Formula  Space group  System  Functional  Remark  Result
TaC  Fm3̄m  randomly placed Ta vacancies, 5.8 per 100 lattice sites, or 12% of the Ta sites, atoms at rest, averaged over directions  r²SCAN + Kubo-Greenwood on PBEsol geometries  not checked against measurements; some light atoms bonded to each other  residual resistivity ρ_0 74.3 μΩ cm; residual resistivity per unit defect concentration 13 μΩ cm per % of sites
gas-phase reaction MoCl2(OH)3 → MoCl2(OH)2 + OH  -  -  a collision-limit estimate on CCSD(T)//PBE0-D3(BJ)  not checked against measurements  common logarithm of an upper bound on the high-pressure-limit rate constant in s⁻¹ at 200 °C -13.9; common logarithm of an upper bound on the high-pressure-limit rate constant in s⁻¹ at 300 °C -8.3; common logarithm of an upper bound on the high-pressure-limit rate constant in s⁻¹ at 400 °C -4.3
Si₂₈B₆P₄O₇₅ model of BPSG with three B and two P for every 14 Si  -  reaction P-O + H2O → P-OH + H-O of one molecule with one P-O bond, at one 1.58 Å bond picked for a low transition state, with the attacked P bonded to 4 O, and the leaving O to 1 P and 1 Si at an angle of 131° to the bond, before the molecule comes  r²SCAN+rVV10  the glass is a bond-switching model  net Bader charge of the phosphorus atom under attack 3.77 e; Bader charge q(O) of the leaving atom -1.59 e
interstitial O in a non-crystalline In-Ga-Zn mixed oxide (In:Ga:Zn = 1:1:4 by moles of metal)  -  at a site where it rests at charge 0 as a peroxide ion, with O bonded to Zn at 2.00 Å, In at 2.23 Å, and O bonded to Zn at 1.97 Å, Zn at 1.98 Å  DD-PBE0  a learned potential made the glass; not checked against measurements, and a related check on crystals missed; a single hole may be bound too weakly; one site in one model; includes a lasting rearrangement of the glass; a lower form of another sort isn't counted  (0/1-) CTL below the CBM 1.10 eV; (1-/2-) CTL below the CBM 1.72 eV; (0/1-) CTL above the VBM 2.20 eV; (1-/2-) CTL above the VBM 1.58 eV
amorphous oxide with a metal composition of In:Ga:Zn = 2:1:2  -  O atom (bonded to 2 In, 1 Ga and 1 Zn at 2.01 to 2.20 Å), defect-free, quenched sample 2  r²SCAN with semicore states  such values missed their lab check; a learned potential made the glass  ¹⁷O quadrupolar coupling constant C_Q 1.79 MHz
adsorbate-free Rh (111) facet  -  surface Rh atom (bonded to 9 Rh, and to C and Ga of the adsorbate; 0.2 Å above the adsorbate-free surface's top heavy atom) beside reacted GaEt3 (split into C2H5Ga (on Rh) and 2 × C2H5 (on Rh)), coverage 1.01 per nm²  r²SCAN ΔSCF on r²SCAN+rVV10 geometries  its lab check passed, but had no case like this; other products may be lower  Rh 3d5/2 binding energy (referenced to the Fermi level, calibrated to one measured line) 307.14 eV; Rh 3d5/2 binding energy shift relative to the substrate peak -0.07 eV; Rh 3d5/2 BE shift from the substrate line (initial-state part only) -0.33 eV; relaxation contribution to the Rh 3d5/2 chemical shift with respect to the substrate peak 0.26 eV
free-standing ZrO₂ slab (parent phase: tetragonal P42/nmc, orientation: (001), cation layers: 6)  -  indexed on a 3.6 × 3.6 × 5.2 Å cell, with 2 HF taken up on each face per 26 Å² cell  r²SCAN+rVV10  not checked against measurements; it may have no barrier to the lower form; only metastable  mean bond length of F bound to 3 cations (inside the film) 2.28 Å; mean Bader charge of F bound to 3 cations (inside the film) -0.82 e
cleavage of the SiHI–Cl bond in gas-phase SiHClI  -  -  CCSD(T)//ωB97X-D3(BJ)  not checked against measurements  energy required to break the bond at T = 0 K 3.25 eV
(0001) face of beta-Si₃N₄ carrying 6.0 NH₂ and 6.0 NH groups per square nanometer  -  etch step (*N)2SnF2 + HF(g) + H2O(g) → (*N)SnF3···*NH + H2O(g) (HF adding across the Sn-N back bond, with H2O as the proton's relay; once the site has reacted with 1 HF; Sn in place of the reacting Si atom; the site also has a dative bond to *NH2), 1.50 nm² cell  r²SCAN+rVV10  -  theoretical pre-reaction bandgap of the thin slab with surface states 3.70 eV; theoretical energy gap E_g of the thin slab with its surface states at the transition state 3.86 eV; theoretical E_LUMO − E_HOMO of the reacted thin slab (surface states counted, any gas product removed) 3.99 eV
HfO₂  Pca2₁  Oᵢ center, charge +1, spin 1/2, about C1 symmetry, nucleus: O with 1 O at 1.32 Å and 2 Hf at 2.14 to 2.19 Å, part of the defect and with the most spin  HSE  this charge is never the stable one; the electron may be partly the host's own  ¹⁷O HFC principal value A_ii (lowest in magnitude) 44.2 MHz; ¹⁷O principal hyperfine coupling constant (middle by magnitude) 46.9 MHz; ¹⁷O principal hyperfine coupling constant (largest in magnitude) -224 MHz; core correction A_1c to the ¹⁷O Fermi-contact hyperfine coupling 75.3 MHz
Mg (single atom) / free-standing 1L h-BN with divacancy  -  -  RPBE on r²SCAN+rVV10 geometries  not checked against measurements; leaving the opening costs more  barrier to cross the sheet from its landing position 0.29 eV
hydroxylated cubic bixbyite In₂O₃(111) with 3.4 bridging OH groups per nm²  -  reaction O-H* + ZnMe2 → O-ZnMe* + CH4 (first ligand exchange), 1.78 nm² cell  r²SCAN+rVV10  -  product-state bond length of the newly formed Zn–O bond 1.82 Å
a-InGaZnO₄ (cooling rate 270 K/ps)  -  O atom (neighbours Zn at 1.86 Å (which has 3 O), Ga at 1.92 Å (4 O), Zn at 2.14 Å (5 O), In at 2.27 Å (5 O); 3.47 Å from the defect) at an O vacancy (charge +2; the missing O was bonded to 1 In and 2 Zn; nearest metals Zn at 2.6 Å, Zn at 2.7 Å, In at 3.1 Å, Zn at 3.5 Å and Ga at 3.6 Å)  LAK ΔSCF on r²SCAN geometries  not checked against measurements; a learned potential made the glass; includes a lasting rearrangement of the glass; without the cell's charged background, about 0.2 eV higher per unit of positive charge  ΔE_B(O 1s) with respect to the pristine-film O average 1.01 eV
amorphous oxide with a metal composition of In:Ga:Zn = 1:2:1  -  O atom (bonded to 2 In and 1 Ga; 3.18 Å from the defect) at an O vacancy (charge +2; the missing O was bonded to 3 In; nearest metals In at 2.3 Å, In at 2.5 Å, In at 2.7 Å, Ga at 3.3 Å and Ga at 3.9 Å)  HSE06 on r²SCAN geometries  such values missed their lab check; a learned potential made the glass  ¹⁷O quadrupolar coupling constant C_Q 5.56 MHz
bare (0001) face of ruthenium  -  tetrakis(tert-butoxo)hafnium adsorbed on a full inhibitor layer of 3-hexyne (bound by hexyne → C6H9* + ½ H2; 3.2 per nm²), less one molecule per cell,, 1.57 nm² cell, gas at 10 Pa  transition-state theory on r²SCAN+rVV10  not checked against measurements; with estimated vibrations  log10 of the equilibrium site occupancy (fraction of sites) by the intact molecule at 250 °C, neglecting reactions -9.3
otherwise clean Si(001)-(2×1) with rebonded SB step edges  -  reaction CH3* + H* → CH4(g) (recombinative desorption) at two neighbouring rebonded atoms at a step's foot (Si-CH3 and Si-H), 4.73 nm² cell  HSE06-D3(BJ)//r²SCAN+rVV10  r2SCAN+rVV10 missed its lab check on barriers; its electronic state is in doubt; other bonds change too; the steps were kept buckled, though a level form with spins is lower in some methods  ΔE‡_rev (adsorbed products) 1.09 eV